DFT results

r2SCAN+D3(BJ)-ATM predicts that a (001)-oriented surface of NbRuP (space group Pnma) (7.1 Å thick layer) has a N(E) within ~0.2 eV of EF of 0.748 states/eV per atom.
LDA predicts that a (110)-oriented surface of Sr3Ca4Zn (space group P4/mmm) (11.0 Å thick layer) has a N(E) within ~0.2 eV of EF of 1.054 states/eV per atom.
WC predicts that RhNi4Cu4 (space group I4/mmm) has a N(E) within ~0.2 eV of EF of 1.363 states/eV per atom, a spin polarisation in the vicinity of the Fermi level of -17.68 % and a largest on-site spin moment of 0.126 Bohr magnetons.
HSE06 gives a (100)-oriented surface of BaPtAuBi2 (space group P21/m) (10.0 Å thick layer) a N(E) within ~0.2 eV of EF of 0.331 states/eV per atom.
r²SCAN gives a (101)-oriented surface of Sc2HfP2 (space group P4/mbm) (12.7 Å thick layer) a N(E) within ~0.2 eV of EF of 0.771 states/eV per atom.
HISS gives a (110)-oriented surface of VNi2Zn (space group P4/mmm) (7.2 Å thick layer) a N(E) within ~0.2 eV of EF of 0.416 states/eV per atom.
PBEsol predicts that a (100)-oriented surface of Co2Pd2Ni3 (space group Imm2) (3.9 Å thick layer) has a N(E) within ~0.2 eV of EF of 1.466 states/eV per atom, a spin polarisation in the vicinity of the Fermi level of -79.66 % and a largest on-site spin moment of 2.048 Bohr magnetons.
LDA gives CaY2Ag6 (space group P6/mmm) a N(E) within ~0.2 eV of EF of 0.616 states/eV per atom.
r2SCAN+SOC predicts that the (100) surface of TaNbMo2 (space group Cmm2) (9.5 Å film) has a N(E) within ~0.2 eV of EF of 0.994 states/eV per atom.
PBEsol predicts that the (100) surface of PrCrO4 (space group I41/amd) (7.2 Å film) has a N(E) within ~0.2 eV of EF of 1.287 states/eV per atom, a spin polarisation in the vicinity of the Fermi level of 100 % and a largest on-site spin moment of 1.788 Bohr magnetons.
r2SCAN+SOC predicts that HfZr4CN4 (space group Imm2) has a N(E) within ~0.2 eV of EF of 0.307 states/eV per atom.
r2SCAN+SOC predicts that a sheet of ZrTe3 (space group P21/m) (2 layers) has a N(E) within ~0.2 eV of EF of 0.256 states/eV per atom.
TASK gives FePd2Cu (space group I4/mmm) a N(E) within ~0.2 eV of EF of 0.356 states/eV per atom, a Fermi velocity averaged over the Fermi surface of 6.090 10⁵ m/s, a spin polarisation in the vicinity of the Fermi level of -44.41 % and a largest on-site spin moment of 3.554 Bohr magnetons.
r²SCAN predicts that a (110)-oriented film of CoPt5 (film thickness ~8 Å, {100}-oriented with respect to the parent cubic axes, Ni in place of the outermost Co) has a N(E) within ~0.2 eV of EF of 1.144 states/eV per atom, a spin polarisation in the vicinity of the Fermi level of -20.87 % and a largest on-site spin moment of 2.238 Bohr magnetons.
r²SCAN predicts that a (100)-oriented film of TiCoPtGa (~10 Å thick, outermost Ga replaced by In) has a N(E) within ~0.2 eV of EF of 0.660 states/eV per atom.
LDA predicts that Ni3Sn4 (space group R-3m) has a N(E) within ~0.2 eV of EF of 0.394 states/eV per atom.
HSE06 gives a (11-20)-oriented surface of Ti2InN (space group R-3m) (4.6 Å thick layer) a N(E) within ~0.2 eV of EF of 0.355 states/eV per atom.
r2SCAN+rVV10 gives Ta2WMoP4 (space group P-6m2) a N(E) within ~0.2 eV of EF of 0.439 states/eV per atom.
LDA predicts that a (0001)-oriented surface of Sc4RhNi2 (space group R-3m) (14.4 Å thick layer) has a N(E) within ~0.2 eV of EF of 0.637 states/eV per atom.
LDA predicts that a (11-20)-oriented surface of NiPt (space group P3m1) (8.0 Å thick layer) has a N(E) within ~0.2 eV of EF of 1.879 states/eV per atom, a spin polarisation in the vicinity of the Fermi level of -53.68 % and a largest on-site spin moment of 0.896 Bohr magnetons.
r2SCAN+rVV10 gives a (110)-oriented surface of V5Mo3 (space group P4/mmm) (6.4 Å thick layer) (remark: doubtful) a N(E) within ~0.2 eV of EF of 1.059 states/eV per atom.
HSE12s predicts that the (11-20) surface of TiTaW (space group P3m1) (4.5 Å film) has a N(E) within ~0.2 eV of EF of 1.220 states/eV per atom.
HSE06 predicts that the (100) surface of ZrNiCuSi2 (space group I-4m2) (7.4 Å film) has a N(E) within ~0.2 eV of EF of 0.467 states/eV per atom.
HSE06 gives a (110)-oriented surface of VPt4Pd2 (space group C2/m) (7.0 Å thick layer) a N(E) within ~0.2 eV of EF of 0.373 states/eV per atom.
HSE06 predicts that a (001) film of Hf2IrPd (about 9 Å thick (on the ordered crystal's own axes), with Rh for the outermost Ir) has a N(E) within ~0.2 eV of EF of 0.535 states/eV per atom.
PBEsol predicts that a (110)-oriented surface of Y3Cu4Zn2 (space group C2/m) (3.9 Å thick layer) has a N(E) within ~0.2 eV of EF of 0.887 states/eV per atom.
LDA gives a (110)-oriented film of CaPdBi (~7 Å thick, outermost Ca replaced by La) a N(E) within ~0.2 eV of EF of 0.707 states/eV per atom.
HSE12 gives the (100) surface of CoAuCu4Sn6 (space group C2/m) (12.5 Å film) a N(E) within ~0.2 eV of EF of 0.363 states/eV per atom.
BEEF-vdW predicts that a (11-20)-oriented film of RuCu (~8 Å thick, outermost Ru replaced by Ir) has a N(E) within ~0.2 eV of EF of 1.244 states/eV per atom.
PBEsol predicts that the (001) surface of LaFeSi2 (space group Cmcm) (6.0 Å film) has a N(E) within ~0.2 eV of EF of 0.676 states/eV per atom, a spin polarisation in the vicinity of the Fermi level of -32.26 % and a largest on-site spin moment of 1.791 Bohr magnetons.
LDA predicts that a (010)-oriented surface of In5Se (space group Cm) (5.8 Å thick layer) (remark: doubtful) has a N(E) within ~0.2 eV of EF of 0.352 states/eV per atom.
r²SCAN gives a (10-10)-oriented surface of Mg4Pd2Ag3 (space group P-3m1) (11.7 Å thick layer) a N(E) within ~0.2 eV of EF of 0.369 states/eV per atom.